Computed values

## AgCu2PS4 (Pmn2_1), Au dopant on a P site, 1/4 substitution
PET-OMat-S (machine-learned potential) results
substitution energy: 2.51 eV

## Sc3Pt4In (R-3m), (10-10) facet, 4.0 Å thick layer
DFT-HSE06 results
remark: doubtful: it includes the strain energy of another functional's geometry
surface energy: 1.47 J/m²

## Sr2PdAl (R3m), neutral Al-on-Pd antisite defect, 28-atom cell, chemical potentials of the pure elements
PET-OMat-S (machine-learned potential) results
formation energy: 1.48 eV

## FePt2Pd2Ni3 (P2/m)
MACE-MPA-0 (machine-learned potential) results
shear modulus (Hill average): 81.84 GPa
Young's modulus (Hill average): 215.9 GPa
Poisson's ratio (Hill average): 0.319
longitudinal speed of sound in a polycrystal: 4.930 km/s
transverse speed of sound in a polycrystal: 2.541 km/s
elastic Debye temperature: 354.2 K

## Mg5PdZn2 (Fmmm), neutral Mg vacancy defect (6-fold site), supercell size: 32 atoms
DFT-PBEsol results
density of states within about 0.4 eV of the Fermi level: 0.348 states/eV per atom

## Sr2Ag2Ge (C2/c)
PET-OMAD-S (machine-learned potential) results
formation energy: -0.37 eV per atom

## BaCuAs (I4_1md), (110) facet, 7.8 Å thick layer
MACE-MPA-0 (machine-learned potential) results
surface energy: 0.56 J/m²

## Sr2Cu3Ga4Ge (P-4m2), Sn dopant on a Ge site, 1/4 substitution
MACE-MPA-0 (machine-learned potential) results
substitution energy: 0.09 eV

## Hg2Zn3S2Te3 (Imm2), (010) surface, 4.2 Å film
DFT-HSE06 results
electron affinity: 3.29 eV

## Ag2CdSiS3Se (Cm)
DFT-HSE06 results
mean electron effective mass: 0.20 electron masses

## NaHCN2 (Pbcm), neutral N-on-C antisite, 40-atom cell
DFT-PBEsol results
theoretical gap between filled and empty levels: 0.887 eV

## AgCuCdSiTe4 (I-4), Ga dopant on a Cd site, 1/5 substitution
DFT-r2SCAN results
remark: doubtful
net spin moment of the cell: 0.250 μB
largest spin moment on one atom: 0.045 μB

## Sc2TiMnSi2 (P-4m2), neutral interstitial H atom, supercell size: 24 atoms
DFT-r2SCAN results
remark: doubtful
density of states within about 0.4 eV of the Fermi level: 0.565 states/eV per atom
spin polarisation near the Fermi level: -21.98 %
net spin moment of the cell: 4.707 μB
largest spin moment on one atom: 3.172 μB

## GaGe2Sb (I-42d)
DFT-r2SCAN results
elastic constant C33: 97.16 GPa
elastic constant C44: 49.23 GPa
Poisson's ratio (Hill average): 0.219
Vickers hardness (empirical estimate): 6.017 GPa
longitudinal speed of sound in a polycrystal: 4.543 km/s
transverse speed of sound in a polycrystal: 2.724 km/s

## HfZrCGe (P-6m2), Nb dopant on a Zr site, 1/8 substitution
rVV10 results
density of states within about 0.4 eV of the Fermi level: 0.381 states/eV per atom

## Ta2VCr (P4/mmm)
DFT-PBEsol results
lattice constant a: 3.091 Å
lattice constant c: 6.215 Å
density: 13.00 g/cm³
mean distance to the nearest neighbour: 2.670 Å
mean distance from V to its 8 nearest neighbours: 2.705 Å
mean distance from Ta to its 8 nearest neighbours: 2.682 Å

## proustite (silver thioarsenite)
AM05 results
theoretical band gap: 1.04 eV
expt.: band gap 2.0 eV (approximate)

## Th2Zn17-type Y2Co17
DFT-PBEsol results
density of states within about 0.4 eV of the Fermi level: 1.144 states/eV per atom
spin polarisation near the Fermi level: -62.90 %
largest spin moment on one atom: 1.683 μB

## PtAg3Cu4 (Pmm2), Pd dopant on a Cu site (site 1 of 4), doped with 6.25% palladium
optB88-vdW results
density of states within about 0.4 eV of the Fermi level: 0.287 states/eV per atom

## Au2Cu2SnBi (I4mm)
DFT-PBEsol results
density of states within about 0.2 eV of the Fermi level: 0.312 states/eV per atom

## Zr2TiGeO8 (P1)
DFT-HSE06 results
lattice constant a: 5.429 Å
lattice constant b: 5.442 Å
lattice constant c: 5.722 Å

## Mg7Y3Ru (P6_3/mmc), Ni dopant on a Ru site, 1/4 substitution
BLYP results
remark: doubtful: it includes the strain energy of another functional's geometry
substitution energy: 0.33 eV

## Y4InS2 (P21/m), neutral S interstitial, 28-atom cell
BEEF-vdW results
density of states within about 0.4 eV of the Fermi level: 0.600 states/eV per atom

## ordered Mg0.5Cd0.5S (Pmmn), (010) facet, 15.9 Å thick layer
DFT-r2SCAN results
ionization potential: 5.53 eV